| compound | space group | functional | result |
|---|---|---|---|
| KMo4S8 | P-1 | DFT-r2SCAN | shear modulus G 21 GPa; elastic modulus 53 GPa |
| La3Mg3HfTaO12 | Ia-3 | DFT-r2SCAN | calculated E_gap 4.9 eV |
| Ac3VO7 | P6_3 | DFT-r2SCAN | formation enthalpy -3.4 eV atom⁻¹ |
| cubic Hf3N4 | - | DFT-HSE06 | net magnetic moment μ 0.0 μB/atom |